Simulation summary

Ga_Si substitutional defect near the Si3N4/Al0.25Ga0.75N interface, polar-face model, 0.8 Å into the amorphous Si3N4 from interface 2, the N face, (000-1), of Al0.25Ga0.75N against Si3N4, at a site bonded to 4 N; DFT (r2SCAN) (remark: one site in one model; shallow levels aren't counted); stable charge across the gap of Al0.25Ga0.75N -1 e